First-principles data

Formula; Symmetry; Theory; Result
tetragonal Ba3Lu2O5Te; #123; r2SCAN meta-GGA; "mean Bader basin volume (Ba) 25.0 Å³; mean Bader basin volume (Lu) 12.6 Å³; mean Bader basin volume (O) 15.5 Å³; mean Bader basin volume (Te) 46.6 Å³"
Li6TeS2; I4/mmm; r2SCAN meta-GGA; "electrons per atom (filled shells, Te 5s) 1.7; band centre from the valence band top (filled shells, Te 5s) -9.99 eV; electrons per atom (filled shells, Te 5p) 5.4; band centre from the valence band top (filled shells, Te 5p) -1.47 eV; electrons per atom (filled shells, S 3p) 5.4; band centre from the valence band top (filled shells, S 3p) -2.26 eV"
HfZrCu2; P4/mmm; r2SCAN meta-GGA; "interband ε2 (0.5 eV) 51; interband ε2 (0.75 eV) 51; interband ε2 (1 eV) 42; interband ε2 (1.25 eV) 29; interband ε2 (1.5 eV) 19; interband ε2 (2 eV) 14"
tetragonal FeTiWO6; #102; r2SCAN+U; density 6.46 g/cm³
monoclinic CsGd2CuTe4; #12; r2SCAN+rVV10; calculated band gap 0.54 eV
trigonal SrPaUS6; #163; r2SCAN+rVV10; "field gradient Vzz (Sr) 1.06 ×10²¹ V/m²; field gradient's asymmetry (Sr) 0.00; quadrupole coupling size (Sr) 7.80 MHz; highest NQR line (Sr) 1.30 MHz; field gradient Vzz (S) 0.50 ×10²¹ V/m²; field gradient's asymmetry (S) 0.88"
tetragonal NbCo3Ga2; #123; r2SCAN with spin–orbit coupling; "magnetic anisotropy constant 0.31 MJ/m³; magnetic anisotropy energy 0.049 meV per magnetic atom"
La3Al4Si6; P-3m1; r2SCAN meta-GGA; "mean Bader charge (La) 1.42 e; mean Bader charge (Al) 1.80 e; mean Bader charge (Si) -1.91 e"
K3TiCl6; P21/c; r2SCAN+U+rVV10; elastic constant (C46) -2.2 GPa
CsInUBr6; P-31c; r2SCAN+U; "electrons per atom (filled shells, Cs 5p) 6.0; band centre from the valence band top (filled shells, Cs 5p) -7.69 eV; electrons per atom (filled shells, In 5s) 1.9; band centre from the valence band top (filled shells, In 5s) -2.09 eV; electrons per atom (filled shells, In 5p) 0.8; electrons per atom (filled shells, U 6d) 2.2"
hexagonal CaPd6In; #187; r2SCAN meta-GGA; "states at the Fermi level per eV per atom of its element (Ca 3d) 0.16; states at the Fermi level per eV per atom of its element (Pd 4d) 0.68; states at the Fermi level per eV per atom of its element (In 5s) 0.10; states at the Fermi level per eV per atom of its element (In 5p) 0.26"
monoclinic Cs2NaInI4; #10; r2SCAN+rVV10 shifted to the HSE06 gap; "refractive index at long wavelengths 1.93; electronic permittivity 3.71; refractive index at 589 nm 2.01; birefringence at long wavelengths 0.028; birefringence at 589 nm 0.032; Abbe number 15"